Calculations on the (11-21) surface of Pd3Pt3GeSb2 (P-62m) (slab: large) with the study of adsorption in BEEF-vdW (on RPBE's structures) yield a spread of the adsorption energy of O over BEEF-vdW's ensemble of 0.27 eV, a spread of the adsorption energy of OH over BEEF-vdW's ensemble of 0.29 eV and a spread of the adsorption energy of O less that of OH over BEEF-vdW's ensemble of 0.09 eV. With the study of adsorption in BEEF-vdW (on RPBE's structures), we obtain for the (010) surface of Pd2Cu3Hg2 (Cmmm) a spread of the adsorption energy of O over BEEF-vdW's ensemble of 0.16 eV, a spread of the adsorption energy of OOH over BEEF-vdW's ensemble of 0.25 eV and a spread of the adsorption energy of O less that of OOH over BEEF-vdW's ensemble of 0.17 eV. Calculations on a (0001)-oriented Hg<sub>2</sub>Zr<sub>2</sub>Hf<sub>2</sub>C<sub>3</sub> surface (P-3m1, No. 164) (slab: large) with the study of adsorption in BEEF-vdW (on RPBE's structures) yield a spread of the adsorption energy of O over BEEF-vdW's ensemble of 0.21 eV. With the study of adsorption in BEEF-vdW (on RPBE's structures), we obtain for a (0001)-oriented Ir<sub>3</sub>Re surface (P6<sub>3</sub>/mmc, No. 194) (slab: large) a spread of the adsorption energy of O over BEEF-vdW's ensemble of 0.32 eV, a spread of the adsorption energy of CO over BEEF-vdW's ensemble of 0.13 eV and a spread of the adsorption energy of O less that of CO over BEEF-vdW's ensemble of 0.39 eV. With the study of adsorption in BEEF-vdW (on RPBE's structures), we obtain for a (013)-oriented Nb<sub>2</sub>N<sub>3</sub> surface (Pnma, No. 62) (slab: large) a spread of the adsorption energy of O over BEEF-vdW's ensemble of 0.30 eV. With the study of adsorption in BEEF-vdW (on RPBE's structures), we obtain for a (001)-oriented GaPt<sub>2</sub>Ge surface (P2<sub>1</sub>/m, No. 11) (slab: large) a spread of the adsorption energy of O over BEEF-vdW's ensemble of 0.15 eV, a spread of the adsorption energy of CO over BEEF-vdW's ensemble of 0.39 eV and a spread of the adsorption energy of O less that of CO over BEEF-vdW's ensemble of 0.49 eV. With the study of adsorption in BEEF-vdW (on RPBE's structures), we obtain for a (010)-oriented RhPdSe<sub>2</sub>S<sub>2</sub> surface (Pca2<sub>1</sub>, No. 29) (slab: large) a spread of the adsorption energy of O over BEEF-vdW's ensemble of 0.13 eV, a spread of the adsorption energy of OOH over BEEF-vdW's ensemble of 0.30 eV and a spread of the adsorption energy of O less that of OOH over BEEF-vdW's ensemble of 0.18 eV. With the study of adsorption in BEEF-vdW (on RPBE's structures), we obtain for a (120)-oriented orthorhombic cobalt diselenide surface (slab: large) a spread of the adsorption energy of O over BEEF-vdW's ensemble of 0.16 eV, a spread of the adsorption energy of OOH over BEEF-vdW's ensemble of 0.30 eV and a spread of the adsorption energy of O less that of OOH over BEEF-vdW's ensemble of 0.21 eV. With the study of adsorption in BEEF-vdW (on RPBE's structures), we obtain for a (24-1)-oriented Al<sub>7</sub>MgAg<sub>8</sub>O<sub>16</sub> surface (C2/m, No. 12) a spread of the adsorption energy of O over BEEF-vdW's ensemble of 0.15 eV, a spread of the adsorption energy of OOH over BEEF-vdW's ensemble of 0.33 eV and a spread of the adsorption energy of O less that of OOH over BEEF-vdW's ensemble of 0.28 eV. With the study of adsorption in BEEF-vdW (on RPBE's structures), we obtain for a (031)-oriented Sn<sub>5</sub>Pt<sub>3</sub>Mg surface (Imm2, No. 44) (slab: large) a spread of the adsorption energy of O over BEEF-vdW's ensemble of 0.57 eV, a spread of the adsorption energy of CO over BEEF-vdW's ensemble of 0.16 eV and a spread of the adsorption energy of O less that of CO over BEEF-vdW's ensemble of 0.70 eV. Calculations on a (010)-oriented InHg<sub>2</sub>Au<sub>2</sub>Pd<sub>9</sub>Sb<sub>2</sub> surface (Cmmm, No. 65) with the study of adsorption in BEEF-vdW (on RPBE's structures) yield a spread of the adsorption energy of O over BEEF-vdW's ensemble of 0.19 eV, a spread of the adsorption energy of OOH over BEEF-vdW's ensemble of 0.28 eV and a spread of the adsorption energy of O less that of OOH over BEEF-vdW's ensemble of 0.14 eV. With the study of adsorption in BEEF-vdW (on RPBE's structures), we obtain for a (100)-oriented Ir<sub>3</sub>Ba<sub>2</sub>O<sub>10</sub> surface (C2/m, No. 12) a spread of the adsorption energy of O over BEEF-vdW's ensemble of 0.13 eV, a spread of the adsorption energy of OOH over BEEF-vdW's ensemble of 0.34 eV and a spread of the adsorption energy of O less that of OOH over BEEF-vdW's ensemble of 0.25 eV.